We ran r2SCAN on Mo2SiC (Imm2) and found that its density of states N(E) averaged over approximately EF ± 0.2 eV is 0.522 states/eV per atom and its mean Fermi speed is 4.079 10⁵ m/s.
When Cu2Sr2SiGe (P-6m2) is calculated with HSE06, the density of states N(E) averaged over approximately EF ± 0.2 eV is 0.436 states/eV per atom, the polycrystalline shear modulus in the Voigt-Reuss-Hill approximation is 14.26 GPa, the VRH Young's modulus is 39.41 GPa, the elastic tensor component C11 is 83.98 GPa, the elastic tensor component C12 is 78.63 GPa and the elastic tensor component C13 is 21.74 GPa.
We ran HSE06 on Cu2Ba (P6/mmm) and found that its density of states N(E) averaged over approximately EF ± 0.2 eV is 0.370 states/eV per atom, its mean Fermi speed is 5.778 10⁵ m/s, its polycrystalline shear modulus in the Voigt-Reuss-Hill approximation is 18.55 GPa, its VRH Young's modulus is 47.22 GPa, its elastic tensor component C11 is 62.47 GPa and its elastic tensor component C12 is 24.11 GPa.
We ran PBEsol on Al5WTi2 (Pmmm) and found that its density of states N(E) averaged over approximately EF ± 0.2 eV is 0.602 states/eV per atom, its polycrystalline shear modulus in the Voigt-Reuss-Hill approximation is 74.37 GPa, its VRH Young's modulus is 187.9 GPa, its Poisson's ratio (Voigt–Reuss–Hill average) is 0.264, its longitudinal sound velocity vl (polycrystalline) is 6.430 km s⁻¹ and its aggregate shear-wave velocity VS is 3.643 km s⁻¹.
When ZrHfS2Se2 (C2/m) (with the lattice vectors of HfVS2Se2) is calculated with r²SCAN+rVV10, the density of states N(E) averaged over approximately EF ± 0.2 eV is 0.041 states/eV per atom.
When GaB4N4Sb (Imm2) is calculated with HSE06, the density of states N(E) averaged over approximately EF ± 0.2 eV is 0.101 states/eV per atom.
When NiCoGeSi3 (R3m) (+1.6% uniaxial strain parallel to [0001]) is calculated with revTPSS, the density of states N(E) averaged over approximately EF ± 0.2 eV is 0.203 states/eV per atom.
When γ-TiAl (P4/mmm) (-1% uniaxial strain along [001]) is calculated with HISS, the density of states N(E) averaged over approximately EF ± 0.2 eV is 0.497 states/eV per atom, the mean Fermi speed is 5.981 10⁵ m/s, the strain energy is 1.029 meV per atom and the applied uniaxial stress (σ > 0 for tension) is -1.565 GPa.